First-principles data

At the DFT (r2SCAN) level, a CoPt₂Cu₂(112̄0) slab (space group R3m, no. 160) (film thickness 6.7 Å) shows a work function of 4.7 eV.
According to DFT (PBEsol), a neutral Zn vacancy defect (Vac_Zn) (site 1 of 4) in ordered Cd₀.₅Zn₀.₅Se₀.₈₇₅Te₀.₁₂₅ (space group Pmm2, no. 25) (32-atom simulation cell, with respect to the elemental phases) has a defect formation energy of 3.0 eV.